Simulation summary

## H_i at the (110) twin boundary in MnP-type NiSi, most stable interstitial site, one solute atom per 0.68 nm²
DFT-r2SCAN results
remark: not checked against measurements
E_seg relative to a bulk NiSi interstitial site (negative = bound): -0.06 eV

## second intermediate in the aqueous cleavage of the Si-N bond of Si(OH)-NH at a corner of the cage Si4(NH)6, whose other corners bear H (a cluster model of silicon nitride) by F⁻, 3 further explicit waters, etchant at 1 mol/L, associative path; at this point: adduct
B3LYP-D4/C-PCM results
internuclear distance of the scissile Si–N bond to the leaving group: 2.038 Å
new-bond length d(Si–F): 1.731 Å
angle subtended at the central atom by the added group and the leaving group: 173 deg

## α-cristobalite SiO2(101) slab with single (Q3) silanols at a coverage of 4.9 nm⁻², O atom (in H3O3Si; bonded to H and O; accepting an H bond from O, donating an H bond to O) of the adsorbed product of the step O-SiH3* + O3 → O-SiH2(OOOH)* (earlier: SiH3(NiPr2) binds at O-H and loses NiPr2 as HNiPr2), coverage 0.61 per nm²
r²SCAN ΔSCF on r²SCAN+rVV10 geometries results
remark: its lab check passed, but had no case like this; the product may have lower forms; less sure, as electrons probably drifted into a level that the hole pulls down
E_B(O 1s) (adsorbate-free surface E_vac = 0, calibrated to one experimental line): 539.66 eV
O 1s CLS relative to the substrate component: 1.69 eV
O 1s XPS shift due to final-state effects, measured from the substrate's own peak: -0.01 eV

## reaction Rh(C2H4)2(Cp)* → Rh(C2H4)2* + (Cp)* on Rh(111) precovered with 12.7 H per nm², 1.57 nm² cell
r²SCAN+rVV10//rev-vdW-DF2 results
remark: the same calculation in rev-vdW-DF2 missed its lab check on clean surfaces' barriers; any barrier to entering the layer is left out; DFT didn't follow the whole path; the saddle is mainly another motion than the bond's breaking; the slab's lower magnetic state isn't used
E_TS − E(gas-phase reactant): -0.96 eV